Calculated properties

WC run on cubic RhSi2 in Fm-3m finished: lowest zone-center optical phonon frequency (negative if imaginary) = 268.2 1/cm
SevenNet-l3i5 (machine-learned potential) run on C40 vanadium disilicide in P6222, +1.5% shear strain between [11-20] and [1-100] (remark: without LO-TO splitting) finished: maximum zone-center phonon frequency (no LO-TO splitting) = 399 1/cm
TM run on cubic HfRuIrGa in F-43m finished: DOS within ~0.2 eV of EF = 0.079 states/eV per atom
DFT (LDA) run on tetragonal SnGeSi4 in I-4m2, -2.25% biaxial strain in the (001) plane finished: cell volume per atom = 21.5 Å3/atom